Calculated properties

HISS predicts that near-interfacial oxygen vacancy in the GeO2/Ge(001) system (interface 1, depth 1.5 Å into a-GeO2, 2 germanium neighbors) (remark: one site in one model; shallow levels aren't counted) has a q for all EF within the Ge band gap of 0.00 e. HISS predicts that a trivalent germanium defect (bonded to two Ge and one O) capped with H near the (001) Ge/Al2O3 interface (0.8 Å deep in Ge, interface 1, top Al2O3/Ge(001) interface) (remark: one site in one model; shallow levels aren't counted; a lower structure may be missing) has a q for all EF within the Ge band gap of 0.00 e. HSE06 gives a Ge dangling bond (backed by two Ge and one O) with P in place of the Ge near the interface of HfO2 on Ge(001) (distance from interface 2 0.3 Å, within Ge, underside (001) face adjoining HfO2) (remark: one site in one model; shallow levels aren't counted) a q for all EF within the Ge band gap of 0.00 e. TASK gives the •Ge≡Ge3 defect near the SiO2/Ge(001) interface (0.7 Å on the germanium side of interface no. 1) (remark: one site in one model; shallow levels aren't counted) a q for all EF within the Ge band gap of -1 e.